Calculated properties

* MgO(111) after surface hydroxylation, with 13.1 OH/nm² in bridging positions, Zn atom (bonded to 2 C, and to O of the surface) of intact adsorbed ZnEt2, θ = 1.09 nm⁻²: r²SCAN ΔSCF on r²SCAN+rVV10 geometries (remark: not checked against measurements) ΔE_B(Zn 2p3/2) relative to Zn bonded to 2 C in gas-phase DEZ -3.70 eV, initial-state part of the Zn 2p3/2 shift (relative to Zn bonded to 2 C in gaseous ZnEt2) -2.77 eV, final-state (screening) part of the Zn 2p3/2 shift (relative to Zn bonded to 2 C in gaseous ZnEt2) -0.93 eV
* hydroxylated monoclinic ZrO2(-111) slab carrying 2.3 terminal OH groups, 2.3 bridging OH groups and 2.3 H2O molecules per square nanometer of surface, Zn atom (in C2H5Zn; bonded to C, and to 3 O of the surface) of the adsorbed product of the step O-H* + ZnEt2 → O-ZnEt* + C2H6, θ = 0.75 nm⁻²: HSE06 ΔSCF on r²SCAN+rVV10 geometries (remark: not checked against measurements; the product may have lower forms) ΔE_B(Zn 2p3/2) relative to Zn bonded to 2 C in gas-phase DEZ -2.22 eV
* fluorinated ZnO(10-10) surface of wurtzite, 11.9 F per nm², surface Zn atom (bonded to 2 F and O, and to Cl of the adsorbate; 0.1 Å below the adsorbate-free surface's top heavy atom; one of 2 alike) beside reacted SiHCl3 (split into Cl2HSi (on O) and Cl (on Zn)), θ = 0.75 nm⁻²: PBEsol ΔSCF on r²SCAN+rVV10 geometries (remark: its lab check passed, but had no case like this; the surface is metastable, as it has a lower form; other products may be lower) Zn 2p3/2 BE shift from the substrate signal 0.81 eV